Simulation summary

Within rev-vdW-DF2, the reaction CHC* → C2* + H* on Co/Si-terminated CoSi(100) is found to have a breaking C-H bond distance at the TS of 1.66 Å, a rigid-slab imaginary frequency at the first-order saddle point, given as a positive number of 818 cm⁻¹, a net atomic Bader charges summed over the adsorbate in the transition state of -1.38 e and a ZPE difference between transition state and initial state of -0.14 eV.

A C atom (bonded to 3 H and C; C-C 1.49 Å) of gaseous acetylacetone (enol) (Hacac) (isolated molecule) was studied in r2SCAN ΔSCF on r2SCAN+rVV10 geometries, where its C 1s ionization potential (IP, relative to vacuum, aligned to one experimental line) equals 291.21 eV, its ΔE_B(C 1s) relative to C bound to 4 H in CH4(g) equals 0.37 eV, its initial-state term of ΔE_B(C 1s) relative to C attached to 4 H in CH4 gas equals 0.96 eV and its C 1s BE shift due to final-state effects, referenced to C with 4 bonded H neighbors in CH4 vapor equals -0.59 eV.

Within DFT (PBEsol), the Al vacancy on Al-terminated D023 Al3Zr(103) (ideal cut, lowest-energy termination) (remark: the same calculation in r2SCAN missed its lab check on pure metals' adatoms; this ideal face wouldn't be stable in equilibrium) is found to have a migration barrier along [010] of 0.69 eV and a migration energy barrier transverse to [010] of 1.34 eV.

Within ωB97M-V//ωB97X-D3(BJ), the gas-phase dissociative ionization e⁻ + BMe(OH) → B(OH)⁺ + CH3 + 2 e⁻ (remark: not checked against measurements) is found to have a reaction threshold energy from thermochemistry at 0 K of 12.01 eV.

Within PBE0-D3(BJ), the gas-phase reaction Sn(Me-amd)2 + H2O → Sn(OH)(Me-amd) + HMe-amd (Me-amd: N,N'-dimethylacetamidinato) is found to have an imaginary frequency of the transition state (absolute value) of 465 cm⁻¹, a transition-state O-H bond length (bond being broken) of 1.140 Å, a transition-state Sn-N bond length (bond being broken) of 3.184 Å, a N···H separation in the TS structure for the nascent bond of 1.348 Å and a Sn···O separation in the TS structure for the nascent bond of 2.362 Å.

Within LAK on r2SCAN geometries, an In atom (bonded to 5 O and 1 H; to 5 O without the defect; 2.29 Å from the defect) at an O vacancy holding one H (charge +1; as H on metal; the missing O was bonded to 3 In and 1 Ga; nearest metals Ga at 1.8 Å, In at 2.2 Å, In at 2.3 Å, In at 2.3 Å and In at 3.4 Å) in amorphous In-Ga-Zn oxide (In:Ga:Zn = 5:1:3) (remark: such values missed their lab check, which had only other elements; a learned potential made the glass) is found to have a C_Q(¹¹⁵In) of -292 MHz.

Within hybrid DFT (HSE06), amorphous indium gallium oxide (In:Ga = 1:1 in atomic ratio) with interstitial fluorine (at a site where it rests at charge -1 as a fluoride ion, with F bonded to Ga at 1.94 Å, Ga at 1.97 Å, Fermi level at the conduction band minimum, against ½F2) (remark: a learned potential made the glass; not checked against measurements; one site in one model) is found to have a formation energy in charge state -1 of -2.88 eV.

solid Au(C11H20N2)(Me) (C11H20N2 has SMILES CC(C)(C)n1[c-][n+](C(C)(C)C)cc1) (molecular crystal, space group P21/c, 8 formula units per primitive cell) was studied in PBE0-D4//rev-vdW-DF2 (remark: the same calculation in rev-vdW-DF2 missed its lab check on differences between like compounds), where its vibrationless sublimation energy Δ_subE at 0 K equals 107.4 kJ/mol, its ΔH_sub(298 K) estimated as ΔE_static − 2RT equals 102.4 kJ/mol and its D4 London dispersion contribution to the sublimation energy (no vibrations) equals 106.7 kJ/mol.

the gas-phase reaction Mo((CH3)3CN)2(N(CH3)2)2 → MoH((CH3)3CN)2(N(CH3)2) + CH3NCH2 was studied in PBE0-D3(BJ) (remark: the same calculation in ωB97M-V missed its lab check on main-group barriers), where its single-step activation enthalpy at 298 K equals 202.4 kJ/mol and its entropy change on activation at 298 K and 1 bar, one step equals -14 J/(mol K).

Within HSE06 (partly with r2SCAN force constants) + T-matrix and Boltzmann transport, Sc on the C site in 4H-silicon carbide (4H polytype, hexagonal (h) C site, charge +1, Sc relaxed off the site, like an interstitial beside a vacancy, no free-carrier scattering, 1e20 defects/cm³) (remark: the same calculation in r2SCAN missed its lab check on dopants that give free carriers; the defect's scattering is probably a little low; from a small supercell, whose images affect the defect strongly) is found to have a κ_L (⊥ c, 300 K) of 192 W m⁻¹ K⁻¹ and a lattice contribution to the thermal conductivity in the c direction at room temperature of 173 W m⁻¹ K⁻¹.

Within r2SCAN+rVV10, HCl adsorbed on fluorinated rutile SnO2(110) with 4.7 terminal and 4.7 bridging F per nm² (coverage 0.78 per nm², intact) (remark: not checked against measurements; depends on the slab's thickness) is found to have a binding energy to the surface (negative if bound) of -0.34 eV.

Within DD-PBE0 on HSE06 geometries, a F–vacancy defect pair (F_{O}–Vac_{O}) in monoclinic hafnium oxide (P21/c) (charge 0, spin 1/2, on the O site with 4 Hf at a mean 2.20 Å and the O site with 3 Hf at a mean 2.08 Å, about C1 symmetry, nucleus: F with 3 Hf at 2.13 to 2.26 Å, part of the defect, 2.21 Å from the atom with the most spin) is found to have a ¹⁹F isotropic hfc constant of 31.2 MHz, an axial component b of the fluorine-19 hyperfine interaction (A∥ = a_iso + 2b) of 21.9 MHz and a ∫(ρ↑ − ρ↓) dV over the atom's Voronoi cell of 0.049 electrons.

The reaction Nb-O + H2O → Nb-OH + H-O of one molecule with one Nb-O bond in amorphous phase of Nb2O5 (at one 1.86 Å bond picked for a low transition state and for a low product, with the attacked Nb bonded to 5 O, and the leaving O to 2 Nb at an angle of 110° to the bond, with the molecule beside it, before it reacts) was studied in r2SCAN+rVV10 (remark: a learned potential made the glass; other bonds change too), where its q_Bader(attacked Nb) equals 2.85 e, its Bader effective charge of the departing O atom equals -1.07 e, its Bader charge of the oxygen from the molecule equals -1.32 e and its Bader charge of the transferred hydrogen equals 0.69 e.

Within r2SCAN-D4//ωB97X-D3(BJ), the gas-phase dissociative ionization e⁻ + Si(O)HBr → SiOBr + H⁺ + 2 e⁻ (remark: not checked against measurements) is found to have a reaction threshold energy from thermochemistry at 0 K of 16.90 eV.

An O-vacancy complex (O_{C}–Vac_{C}) in cubic diamond (carbon) (charge -1, spin 3/2, about Cs symmetry, nucleus: C with 4 C at 1.53 to 1.55 Å, 6.6 Å from the atom with the most spin) was studied in r2SCAN on HSE06 geometries (remark: the ground state is unsure; in a test radical the isotropic part was over 25% off the all-electron value), where its carbon-13 contact hyperfine coupling equals 11.1 MHz and its axial component b of the carbon-13 hyperfine tensor (A∥ = a + 2b) equals 1.34 MHz.

The reaction HfCp(NMe2)3 → C11H22HfN3* + H* (by C-H scission; HfCp(NMe2)3 = (cyclopentadienyl)tris(dimethylamido)hafnium) at a full inhibitor layer of trimethoxy(propyl)silane (bound by Si(nPr)(OMe)3 → SiC6H15O3* + ½ H2; 1.9 per nm²) on bare ruthenium(0001) (1.57 nm² cell) was studied in rev-vdW-DF2//r2SCAN+rVV10 (remark: not checked against measurements; an unconfirmed saddle; the inhibitors move aside, over an unknown barrier), where its transition-state energy referenced to the reactants at infinite separation equals 1.24 eV, its activation barrier relative to the adsorbed state equals 1.89 eV and its E_TS(inhibited) − E_TS(uninhibited), each at its best site equals 3.57 eV.